According to PBE+D3(BJ), Mo1 Se2 Te2 Ti1 (P-6m2) (ε<sub>biax</sub> = -0.8% in the (0001) plane) has a strain normal to the (0001) plane of 0.442 %.